Calculated properties

RbTlF2 [Amm2, orthorhombic], (1+1) SL / r2SCAN+rVV10 / electron effective mass: 0.44 m_e
zinc blende silicon carbide / DFT-PBEsol / electron effective mass: 0.29 m_e [lab value: electron mass = 0.31 m_e (zincblende)]
c-boron phosphide / MGGAC / electron effective mass: 0.31 m_e [lab value: electron mass = 0.67 m_e (zincblende, 300 K)]
BaSrSn2N4 [P2221, orthorhombic], (2+2) SL / DFT-PBEsol / electron effective mass: 0.25 m_e
CuCNSe [R3m, rhombohedral] / DFT (LDA) / electron effective mass: 0.42 m_e
Pt2Ge2TeSe [P21], 4 + 4 superlattice / DFT-PBEsol (remark: doubtful: two programs disagree under PBEsol) / electron effective mass: 0.23 m_e
SrCaMo2O8 [P-1, triclinic], (2+2) SL / r2SCAN+rVV10 / electron effective mass: 2.64 m_e
BaCaMg4Sb4 [Cmme], 2 + 2 superlattice / DFT (r2SCAN) / electron effective mass: 0.34 m_e
KNaCu2Se2 [P-3m1, trigonal] / DFT (r2SCAN) / electron effective mass: 0.10 m_e
LiHg2InSe2S2 [C2, monoclinic], (1+1) SL / AM05 / electron effective mass: 0.12 m_e
GeSeS [Pc, monoclinic], (1+1) SL / DFT (LDA) / electron effective mass: 0.72 m_e
BaCaO4 [Cmme, orthorhombic], (2+2) SL / hybrid DFT (HSE06) / electron effective mass: 0.67 m_e